First-principles data

Compound  Method  Remark  ΔE_seg (reference: most stable solute site in bulk W, negative = segregation favored) [eV]
Ni diffusion along the Σ7 (321)[-111] symmetric tilt grain boundary in bcc W  r²SCAN  this method missed its lab check  -1.43